Formula; Space group; Theory; Result
Ba3Y4Te8; C2/m; r2SCAN+rVV10; "avg. Bader vol. (Ba) 26.9 Å^3; avg. Bader vol. (Y) 18.5 Å^3; avg. Bader vol. (Te) 49.1 Å^3"
cesium promethium yttrium sulfide Cs₃Pm₂YS₆; No. 12; r2SCAN+rVV10; CBM effective mass 0.50 m_0
ordered Mg₀.₂₅Hg₀.₂₅Zn₀.₅Se; No. 121; r2SCAN+rVV10; "electron effective mass m_n* (density of states) 0.13 m_0; N_C (300 K) 1.2e+18 cm^-3; energy of the next conduction band above the lowest one 1.92 eV; effective mass of holes 0.72 m_0; m_dh* 1.6 m_0; valence-band effective DOS at 300 K 5.3e+19 cm^-3"
V2Au3; P4/nmm; r²SCAN; "average Bader charge of V 1.10 e; average Bader charge of Au -0.73 e"
ClHLu; No. 166; r2SCAN+rVV10; "reflectance trough wavelength 740 nm; R_min at the reflectivity dip 24 %"
Nb₂VCo₉ intermetallic; No. 123; r²SCAN; "ρ × λ (worst axis) 25.3 ×10⁻¹⁶ Ω m²; degree of spin polarization of the current -34 %"
nickel aluminum antimonide Ni₉AlSb₂; No. 123; r²SCAN; "avg. Bader vol. (Ni) 11.9 Å^3; avg. Bader vol. (Al) 5.5 Å^3; avg. Bader vol. (Sb) 15.8 Å^3"
manganese zinc germanide Mn₂Zn₆Ge; No. 12; r²SCAN; C46 0.6 GPa